First-principles data

At the LDA level, PbMg4S3Se2 (Imm2) (on the lattice of PbCd4S3Se2) shows a calculated smallest valence-to-conduction band gap at the same k-point of 1.812 eV.
At the PET-OMAD-S+D3(BJ) (machine-learned potential) level, KSrBi (P4/nmm, tetragonal) shows an average volume per atom of 41.4 Å^3/atom.